We ran r²SCAN on PdSr3Ba6 [R-3m] and found that its shortest Ba–Pd bond length is 3.14 Å and its closest Sr–Sr contact distance is 4.40 Å.

When Pd2Sr3Ge4 [C2/m] is calculated with r²SCAN, the shortest Pd–Ge bond length is 2.43 Å and the shortest Sr–Ge bond length is 3.34 Å.